crystal	space group	theory	result
PbRhTeO6	P-31c	r2SCAN	Curie–Weiss temperature 109 K
ZnSc2S4	Pnma	r2SCAN	avg. Bader charge (Zn) 0.95 e; avg. Bader charge (Sc) 1.91 e; avg. Bader charge (S) -1.19 e